At the r2SCAN meta-GGA level, PdCuAu6 (P4/mmm) shows an elastic constant (C11) of 179 GPa, an elastic constant (C12) of 151 GPa, an elastic constant (C13) of 145 GPa, an elastic constant (C33) of 180 GPa, an elastic constant (C44) of 36.5 GPa and an elastic constant (C66) of 38.1 GPa.
At the r2SCAN meta-GGA level, CdZnO2 (P21) shows an elastic constant (C44) of 40.1 GPa, an elastic constant (C55) of 5.9 GPa, an elastic constant (C66) of 28.7 GPa, an elastic constant (C15) of -30.3 GPa, an elastic constant (C25) of -15.5 GPa and an elastic constant (C35) of -15.1 GPa.
According to r2SCAN meta-GGA, Pd7Pt4Ag (P-3m1) has an elastic constant (C11) of 304 GPa, an elastic constant (C12) of 155 GPa, an elastic constant (C13) of 145 GPa, an elastic constant (C33) of 297 GPa, an elastic constant (C44) of 45.9 GPa and an elastic constant (C14) of 22.0 GPa.
At the r2SCAN meta-GGA level, Sc3RhZn (Cmcm) shows an elastic constant (C44) of 45.5 GPa, an elastic constant (C55) of 35.4 GPa and an elastic constant (C66) of 50.3 GPa.
At the r2SCAN meta-GGA level, Ni2ZnAl (P4/mmm) shows an elastic constant (C11) of 193 GPa, an elastic constant (C12) of 164 GPa, an elastic constant (C13) of 163 GPa, an elastic constant (C33) of 187 GPa, an elastic constant (C44) of 128 GPa and an elastic constant (C66) of 126 GPa.
According to r2SCAN+rVV10, CaSc2Te4 (P2/m) has an elastic constant (C11) of 85.8 GPa, an elastic constant (C12) of 21.3 GPa, an elastic constant (C13) of 26.4 GPa, an elastic constant (C22) of 82.7 GPa, an elastic constant (C23) of 21.5 GPa and an elastic constant (C33) of 57.9 GPa.
At the r2SCAN meta-GGA level, YGeF7 (P2_1/c) shows an elastic constant (C46) of -20.8 GPa.
At the r2SCAN meta-GGA level, ordered LaIn2.5Ga0.5 (Amm2) shows an elastic constant (C44) of 26.6 GPa, an elastic constant (C55) of 44.2 GPa and an elastic constant (C66) of 41.3 GPa.
According to r2SCAN meta-GGA, CuTi2O5 (C2/c) has an elastic constant (C11) of 255 GPa, an elastic constant (C12) of 125 GPa, an elastic constant (C13) of 126 GPa, an elastic constant (C22) of 280 GPa, an elastic constant (C23) of 108 GPa and an elastic constant (C33) of 302 GPa.
At the r2SCAN+U level, CaMnP4O12 (C2/c) shows an elastic constant (C44) of 52.8 GPa, an elastic constant (C55) of 28.2 GPa, an elastic constant (C66) of 25.4 GPa, an elastic constant (C15) of 9.3 GPa, an elastic constant (C25) of -7.4 GPa and an elastic constant (C35) of -6.9 GPa.
According to r2SCAN meta-GGA, BiSc2WO8 (Cmmm) has an elastic constant (C44) of 77.2 GPa, an elastic constant (C55) of 87.3 GPa and an elastic constant (C66) of 34.5 GPa.
At the r2SCAN+rVV10 level, Ag2MgAsSe4 (I-4) (remark: elastically unstable) shows an elastic constant (C16) of -3.0 GPa.